Computed values

r2SCAN meta-GGA predicts that Ca<sub>3</sub>Mo<sub>2</sub>O<sub>7</sub> in Cmc2<sub>1</sub>, #36 has a TD-DFT optical penetration depth δ<sub>p</sub> at λ = 30.4 nm of 10.3 nm, a TD-DFT optical penetration depth δ<sub>p</sub> at λ = 58.4 nm of 9.5 nm, a R(30.4 nm) from TDDFT of 3.36 % and a R(58.4 nm) from TDDFT of 5.61 %. r²SCAN+rVV10 gives Ti<sub>5</sub>CN<sub>4</sub> in R-3m, #166 a V/N of 9.6 Å³/atom. r²SCAN+rVV10 predicts that NiPdTe in Pnma, #62 has a spin polarization of the current (negative for minority spin) of 0.00 %, an RMS Fermi velocity v<sub>F</sub>,rms of 3.98 10⁵ m/s, a lowest intraband plasma frequency over all polarization directions of 3.12 eV, a resistivity–mean free path product of 17.2 10⁻¹⁶ Ω m², a ρλ along the best axis of 12.5 10⁻¹⁶ Ω m² and a resistivity × electron MFP, worst axis of 23.6 10⁻¹⁶ Ω m². r2SCAN meta-GGA gives Zr<sub>2</sub>Ag in I4/mmm, #139 a bulk modulus B<sub>0</sub> of 107 GPa. HSE06 hybrid DFT predicts that HgTl<sub>2</sub>O in R3m, #160 has a calculated smallest direct gap of 1.24 eV. r²SCAN, from the optical spectrum predicts that Zr<sub>5</sub>Zn<sub>4</sub> in I4/mmm, #139 has a free-carrier plasma frequency ω<sub>p</sub> of 2.42 eV. r2SCAN meta-GGA gives LiSi<sub>2</sub>N<sub>3</sub> (110) in Cmc2<sub>1</sub>, #36 an ionization potential (IP) of 5.68 eV. r2SCAN meta-GGA predicts that AgAl<sub>3</sub>As<sub>2</sub>Te<sub>2</sub> (20-1) in Cm, #8 (remark: may be polar) has a surface energy γ of 0.50 J/m2. Meep, on r²SCAN+rVV10 gives strontium subnitride in R-3m, #166 a wire-grid polarizer extinction ratio at 365 nm of 10.5 dB and a transmittance of the wire-grid polariser at a wavelength of 365 nm of 64 %. r2SCAN meta-GGA predicts that GaAl3N4 in Cm has an a-axis lattice thermal conductivity at 300 K (r2SCAN, phonon BTE) of 126.48 W/m·K, a phonon thermal conductivity along b at 300 K from r²SCAN Boltzmann transport calculations of 173.15 W/m·K, a c-axis lattice thermal conductivity at 300 K from the Boltzmann transport equation with r2SCAN of 140.45 W/m·K, a Λ at κ<sub>cum</sub>/κ<sub>L</sub> = 0.5 (r2SCAN phonon BTE, 300 K) of 569.5 nm, an isotopically pure average lattice thermal conductivity at 300 K (r2SCAN, BTE) of 150.92 W/m·K and a four-phonon scattering rate of heat-carrying phonons normalized to their total rate at 300 K (Boltzmann equation, r2SCAN functional) of 2.0 %. HSEsol gives CdBe<sub>4</sub>Te<sub>5</sub> in I-4, #82 a calculated smallest direct gap of 3.19 eV, a calculated band gap in the presence of spin-orbit coupling of 2.41 eV, a ρ of 5.47 g cm⁻³ and an energy above the convex hull of competing phases of 25 meV/atom. r2SCAN meta-GGA gives Li<sub>2</sub>MnSiS<sub>4</sub> in I-4, #82 a net magnetization of 0.00 Bohr magnetons per atom. r2SCAN meta-GGA predicts that the (101) surface of Ca2YIr4Ge4 in I-42m has a surface energy γ of 1.38 J/m2. r²SCAN+rVV10 gives trigonal tellurium a fraction of the positive contribution to thermal expansion canceled by modes with negative Grüneisen parameters at 300 K (r2SCAN) of 10 %, a maximum directional CTE α<sub>max</sub> (r2SCAN, 300 K) of 30.8 ×10⁻⁶ K⁻¹, a minimum principal CTE α<sub>min</sub> at 300 K (r2SCAN) of -1.3 ×10⁻⁶ K⁻¹ and a coefficient of linear thermal expansion α along the lowest-expansion axis (300 K, vdW-corrected r²SCAN) of -1.3 ×10⁻⁶ K⁻¹. r²SCAN+rVV10 gives TiTa6Mo5 in P4/mmm a V/N of 16.6 Å³/atom. r²SCAN+rVV10 predicts that Ga2Te2Se in Cc has a shear elastic modulus of 19 GPa and an elastic modulus (E) of 48 GPa. r²SCAN+rVV10 predicts that AcSb in Fm-3m has a ρ of 7.46 g cm⁻³, an energy above the convex hull of competing phases of -331 meV/atom, an E<sub>coh</sub> of 4.82 eV per atom and a DOS at the Fermi level of 0.02 per eV per atom. HSE06 hybrid DFT gives SrCa<sub>2</sub>CdO<sub>4</sub> in R-3m, #166 a calculated smallest direct gap of 4.15 eV. Boltzmann transport at a constant relaxation time (r²SCAN's bands fitted to HSE06's, with spin-orbit coupling) predicts that chalcopyrite copper gallium telluride (temperature: 600, bands: hse06, doping: 19) has a S (p = 10¹⁹ cm⁻³, T = 600 K, constant τ) of 329 uV/K, a conductivity effective mass m*<sub>c</sub> for 10¹⁹ cm⁻³ p-type doping at 600 K of 0.43 m_e, a hole Fermi-surface complexity factor (carrier density 10¹⁹ cm⁻³, T = 600 K) of 1.8, a p-type power factor maximised over carrier concentration at 600 K for a 10 fs scattering time of 15.4 μW/(cm K²), a best-axis power factor S²σ at optimal hole doping at 600 K for a relaxation time of 10 fs of 15.5 μW/(cm K²) and a thermoelectric power factor (PF) anisotropy ratio, best/worst axis, with hole doping optimised for the best axis (T = 600 K) of 1.0. r²SCAN+D4 gives GeSiTe<sub>3</sub> in P-31m, #162 a shear elastic modulus of 13 GPa and an elastic modulus (E) of 33 GPa. r2SCAN meta-GGA predicts that Sc<sub>3</sub>Cu<sub>4</sub>Ge<sub>4</sub> in Immm, #71 has a net magnetization of 0.00 Bohr magnetons per atom. r2SCAN meta-GGA predicts that Ca<sub>2</sub>La<sub>2</sub>In<sub>2</sub>N (101) in I4<sub>1</sub>/amd, #141 has a work function φ of 2.71 eV. r²SCAN+rVV10 predicts that beta-ditantalum nitride has a principal plasma energy ratio ħω_p,mid/ħω_p,max of 0.63, a flat-surface absorptance averaged over the solar spectrum of 47 %, a luminous transmittance in daylight (10 nm film) of 20 %, a −ε′/ε″ (633 nm) of 0.00, a R at 633 nm of 52 % and a polarization-dependent reflectance difference (633 nm) of 14 points. r2SCAN meta-GGA gives SnAs<sub>4</sub>O<sub>12</sub> (100) in Pbcn, #60 a surface energy γ of 0.50 J/m2.